Calculated properties

When Br on Se's site in CsSnSe3 in P-1 (site 2i at 0.34 0.21 0.95, in the growth that favours it most) is calculated with r2SCAN+rVV10 with HSE06 band edges, the ΔE$_{f}$(q = +1) with the Fermi energy at the VBM is -0.21 eV and the ΔE$_{f}$(q = -1) with the Fermi energy at the VBM is 2.83 eV.